DFT results

At the HISS level, Ir2Rh2Cu (Cm) shows a volume of 13.3 Å³ per atom. At the PBEsol0 level, KIrSe2 (P-3m1) shows a volume of 22.4 Å³ per atom. According to DFT-r2SCAN, BeZn3S4 (Amm2) has a volume of 18.2 Å³ per atom. At the DFT-PBEsol level, Nb3VW2 (P3m1) shows a volume of 16.1 Å³ per atom. At the MACE-MPA-0 (machine-learned potential) level, Ni2Al (P-62m) shows a volume of 11.7 Å³ per atom. According to SG4, CaLa3Pd2Zn4 (C2) has a volume of 21.9 Å³ per atom. At the DFT (LDA) level, Ta2NbN3 (P-62c) shows a volume of 11.2 Å³ per atom. At the rev-vdW-DF2 level, Ta2AsP (Cm) shows a volume of 16.7 Å³ per atom. At the vdW-DF-cx level, SrCaNI (P-3m1) shows a volume of 24.2 Å³ per atom. According to DFT-r2SCAN, Au2HgCl2Br2 (C2) has a volume of 29.0 Å³ per atom. At the DFT-r2SCAN level, Ge4Se2STe (Cmmm) shows a volume of 22.6 Å³ per atom. At the MS1 level, Sr2RuAlO6 (Fm-3m) (+1.5% biaxial strain in the (001) plane) (remark: not the ground state) shows a volume of 11.8 Å³ per atom.